Compound & Symmetry & Theory & Remark & Elastic modulus C$_{13}$ [GPa] & Elastic modulus C$_{33}$ [GPa] & Elastic modulus C$_{44}$ [GPa] & Largest single-site spin moment (m$_{max}$) [μB] & ν$_H$ & Polycrystalline P-wave velocity [km/s] \\
\hline
Pt$_4$Mn$_3$Fe & I4/mmm & r²SCAN & not the ground state & 156.1 & 248.7 & 98.80 & 4.197 & 0.318 & 4.515 \\